According to DD-RSH-CAM with spin-orbit coupling, MgCd$_4$Te$_5$ in No. 119 has a calculated band gap of 2.0 eV.

According to HSE, CaTa$_2$O$_6$ in No. 60 has a calculated band gap of 6.1 eV. Measurements on CaTa2O6 (phase not stated) find a band gap of 4.0 eV.

At the HSE level, Cu$_3$TaSe$_2$S$_2$ in No. 216 shows a calculated band gap of 2.7 eV.

According to HSE, TiV$_2$O$_7$ in No. 205 has a calculated band gap of 3.4 eV.